Crystal	Method	Remark	Thermodynamic energy threshold E_thr at 0 K [eV]
WHCl₄⁻ formation by electron attachment to gas-phase WHCl₅ with loss of a neutral chlorine atom	CCSD(T)//ωB97X-D3(BJ)	not checked against measurements; a large triples correction	-0.98